Calculated properties

| formula | system | functional | r(Zr-H) (center to ligand) [Å] | θ_H-Zr-H [deg] |
|---|---|---|---|---|
| gaseous ZrH3 | name: zirconium trihydride | ωB97X-D3(BJ) | 1.867 | 118 |